Computed values

Task: estimate the r2SCAN result for the (0001) surface of Zr2Co3Al [P63/mmc].
Answer: γ_surf 2.15 J m⁻²

Task: estimate the r2SCAN result for a GeS2(110) slab [Ibam, orthorhombic].
Answer: γ_surf 0.03 J m⁻²

Q: What does r2SCAN give for a TiPt5Si(001) slab [I4/mmm, tetragonal]?
A: The γ_surf is 1.69 J m⁻².

Q: What does r2SCAN give for a Ni3Ga2Al(010) slab [P1, triclinic] (no spin)?
A: The γ_surf is 1.66 J m⁻².

Q: What does r2SCAN give for a MgNiIr4Zn2(001) slab [Pmm2, orthorhombic]?
A: The γ_surf is 1.74 J m⁻².

Q: What does r2SCAN give for the (112) surface of ThTcGaH2 [Cmcm]?
A: The γ_surf is 1.21 J m⁻².

Task: estimate the r2SCAN result for a ScNi3Cu2(110) slab [P213, cubic].
Answer: γ_surf 1.98 J m⁻²

Q: What does r2SCAN give for an AlNbO3(012) slab [P21, monoclinic] (remark: may be polar)?
A: The γ_surf is 1.80 J m⁻².

Q: What does r2SCAN give for the (21-30) surface of PaNi5 [P6/mmm]?
A: The γ_surf is 2.29 J m⁻².

Task: estimate the r2SCAN result for the (100) surface of Ti3Si [Pm-3m].
Answer: γ_surf 1.92 J m⁻²

Task: estimate the r2SCAN result for a Th2TiN3(011) slab [Immm, orthorhombic].
Answer: γ_surf 1.67 J m⁻²

Q: What does r2SCAN give for a ZrAs2(101) slab [I4/mcm, tetragonal]?
A: The γ_surf is 1.20 J m⁻².

Q: What does r2SCAN give for a Ba3Zr8N12(0001) slab [P-3m1, trigonal]?
A: The γ_surf is 0.54 J m⁻².

Task: estimate the r2SCAN result for the (001) surface of Rb2Zn3Se4 [Ibam].
Answer: γ_surf 0.27 J m⁻²

Q: What does PBEsol give for a Hf7N(11-23) slab [P63/mmc, hexagonal]?
A: The γ_surf is 2.18 J m⁻².

Task: estimate the r2SCAN result for a Mg6Hg2Ti4O7(0001) slab [P-3m1, trigonal].
Answer: γ_surf 0.68 J m⁻²